DFT results

At the r2SCAN+U level, KMn4(PO4)3 in Pnma shows a nearest-neighbour bond length d(P–O) of 1.52 Å, a nearest-neighbour bond length d(Mn–O) of 2.06 Å and a nearest-neighbour bond length d(K–O) of 2.68 Å.